Simulation summary

HSE gives La on Si's site with added H near the interface of nitrided SiO2 on the polar faces of 4H-SiC (2.9 Å into the 4H-SiC from interface 1, the Si face, (0001), of 4H-SiC against nitrided SiO2) (remark: one site in one model; not checked against measurements) an E_bind of H (isolated-atom reference, positive = stable against loss of the atom), same charge +1 with and without the atom of 2.53 eV, an E_bind of H (isolated-atom reference, positive = stable against loss of the atom), same charge 0 with and without the atom of 2.14 eV, an E_bind of H (isolated-atom reference, positive = stable against loss of the atom), same charge -1 with and without the atom of 0.74 eV, a binding energy relative to an isolated H atom (positive if bound) with the Fermi level at the 4H-SiC valence band maximum of 2.00 eV, a binding energy with respect to free atomic hydrogen for a mid-gap Fermi level in 4H-SiC (positive means favourable) of 1.60 eV and an energy released on binding a free H atom with the Fermi level at the bottom of the 4H-SiC conduction band of 0.74 eV.
HSE predicts that defect complex of an oxygen vacancy and an added hydrogen atom near the a-HfO2/a-Al2O3 heterointerface (0.9 Å into the amorphous HfO2 from interface 1) (remark: one site in one model; a nearby site is lower; a lower state of another sort isn't counted; includes a wider rearrangement of the stack; not checked against measurements) has an E_bind of H (isolated-atom reference, positive = stable against loss of the atom), same charge +1 with and without the atom of 3.89 eV.